Calculated properties

Si(100)-(2×1), with one H on each dimer atom, after adding 5.1 HCl per nm², one impact of a neutral 25 eV Ar atom, incident along the normal, aimed at a point 0.1 Å from the highest Si atom, on a line that passes 1.65 Å from Cl 1.1 Å above the top and 0.10 Å from Si at the top, slab at 0 K by r²SCAN molecular dynamics (remark: not checked against measurements; one trajectory, not a mean) → rotational and vibrational kinetic energy of the SiCl2 ejected from the front (as it comes clear) 0.72 eV